alpha-quartz silica (#154), phosphorus–fluorine defect pair (P(Si)–F(i)), charge +1, spin 1/2, about C1 symmetry, nucleus: O with 2 Si at 1.60 to 1.63 Å, 2.41 Å from the atom with the most spin by PBEsol on HSE06 geometries (remark: HSE06, which gave the structure, may spread the hole too far) -> isotropic hyperfine interaction with the oxygen-17 nucleus -6.12 MHz, b(¹⁷O) in A∥ = a + 2b -6.07 MHz, nuclear quadrupole coupling constant of ¹⁷O -4.71 MHz, net unpaired spin inside the atomic Voronoi polyhedron 0.036 electrons
monoclinic hafnia (#14), manganese dopant on a hafnium site (Mn(Hf)), charge -1, spin 2, about C1 symmetry, nucleus: O with 1 Mn at 1.88 Å and 2 Hf at 2.05 to 2.12 Å, 1.88 Å from the atom with the most spin by r2SCAN on HSE06 geometries (remark: in a test radical the isotropic part was over 25% off the all-electron value) -> isotropic hyperfine interaction with the oxygen-17 nucleus -0.16 MHz, b(¹⁷O) in A∥ = a + 2b 2.26 MHz
wurtzite ZnO (P63mc), Cu on Zn's site next to a vacancy of Zn, charge +1, spin 2, about C1 symmetry, nucleus: O with 1 Cu at 1.90 Å and 3 Zn at 2.01 to 2.03 Å, 1.9 Å from the atom with the most spin, mean of 2 alike by HSE06 (remark: the ground state is unsure; sensitive to the k-mesh) -> isotropic hyperfine interaction with the oxygen-17 nucleus -12.9 MHz, b(¹⁷O) in A∥ = a + 2b -8.70 MHz, nuclear quadrupole coupling constant of ¹⁷O -4.19 MHz, η 0.11, net unpaired spin inside the atomic Voronoi polyhedron 0.218 electrons, s-orbital spin population in the atom's PAW sphere 0.008 electrons
monoclinic ZrO2 (P21/c), interstitial O, charge -1, spin 1/2, about C1 symmetry, nucleus: O with 3 Zr at 2.06 to 2.12 Å, 4.46 Å from the atom with the most spin by r2SCAN on HSE06 geometries (remark: this charge is never the stable one; in a test radical the isotropic part was over 25% off the all-electron value) -> isotropic hyperfine interaction with the oxygen-17 nucleus -6.66 MHz, b(¹⁷O) in A∥ = a + 2b -3.72 MHz